First-principles data

When Na₂Au₃TlAs₂ (sodium gold thallium arsenide) [R3̄m] is calculated with r2SCAN, the calculated band gap is 0.0 eV.